Simulation summary

[r²SCAN-D4//PBE0-D3(BJ)] gas-phase reaction BF3 + H2S → BF2(SH) + HF (remark: not checked against measurements; the barrier from the reactants' complex may be much higher): activation enthalpy at 298 K (one step, from separated reactants) = 102.1 kJ/mol
[optB88-vdW//ωB97M-V] gas-phase reaction Ru(acac)3 → Ru(acac)2(CH3) + CH3C(O)CHCO, acac: acetylacetonate (remark: the same calculation in ωB97M-V missed its lab check on main-group barriers; the saddle lies below the separated products; a bond opens before this saddle, over an unknown barrier): activation enthalpy at 298 K (one step) = 192.6 kJ/mol
[CCSD(T)//PBE0-D3(BJ)] gas-phase reaction TeEt2 → TeHEt + C2H4 (remark: not checked against measurements): activation enthalpy at 298 K (one step) = 232.9 kJ/mol
[PBE0-D3(BJ)//ωB97X-D3(BJ)] gas-phase oxidative addition RhCp + CH3OH → RhH(CH3O)Cp (remark: the same calculation in ωB97M-V missed its lab check on activation energies): activation enthalpy at 298 K (from separated reactants, triplet path) = 30.2 kJ/mol
[CCSD(T)//PBE0-D3(BJ)] gas-phase reaction Mg(nPr)2 → MgH(nPr) + propene (remark: not checked against measurements): activation enthalpy at 298 K (one step) = 131.0 kJ/mol
[r²SCAN-D4//PBE0-D3(BJ)] gas-phase reaction Mn(iPr-amd)2 + NH3 → Mn(NH2)(iPr-amd) + HiPr-amd, iPr-amd: N,N'-diisopropylacetamidinato (remark: not checked against measurements; the saddle lies below the separated products; the reactants first form a complex; the barrier from the reactants' complex may be much higher): activation enthalpy at 298 K (one step, from separated reactants) = -21.7 kJ/mol
[ωB97M-V//ωB97X-D3(BJ)] homogeneous gas reaction in which Nb(CH₃)₃Cl₂ and SiH₂Cl₂ swap ligands to yield Nb(CH₃)₂Cl₃ and SiH₂ClCH₃ (remark: not checked against measurements): activation enthalpy at 298 K (from separated reactants, singlet path) = 139.6 kJ/mol
[PBE0-D3(BJ)] gas-phase reaction TiCp(NMe2)3 + H2O → Ti(NMe2)3(OH) + CpH (remark: not checked against measurements; the barrier from the reactants' complex may be much higher): activation enthalpy at 298 K (one step, from separated reactants) = 78.3 kJ/mol, activation entropy at 298 K and 1 bar (one step, from separated reactants) = -151 J/(mol K)
[ωB97M-V//ωB97X-D3(BJ)] MoF₆ + (CH₃)₃CNH₂ → Mo((CH₃)₃CNH)F₅ + HF (protonolysis, gas phase) (remark: this method missed its lab check on activation energies): activation enthalpy at 298 K (from separated reactants, singlet path) = 59.6 kJ/mol
[CCSD(T)//PBE0-D3(BJ)] the gas-phase reaction WO2Br2 + H2 → WO2HBr + HBr (remark: not checked against measurements): activation enthalpy at 298 K (one step, from separated reactants) = 151.6 kJ/mol
[CCSD(T)//PBE0-D3(BJ)] the gas-phase reaction Co(MeCp)2 + HF → Co(MeCp)F + MeCpH (remark: not checked against measurements; the saddle lies below the separated products; a ground state's spin is unsure; a large T1 diagnostic; the products need a change of spin; the barrier from the reactants' complex may be much higher): activation enthalpy at 298 K (one step, from separated reactants) = 118.9 kJ/mol
[PW6B95-D3(BJ)//ωB97X-D3(BJ)] gas-phase silylation InCp + SiH4 → In(SiH3) + CpH (remark: not checked against measurements): activation enthalpy at 298 K (from separated reactants, singlet path) = 194.5 kJ/mol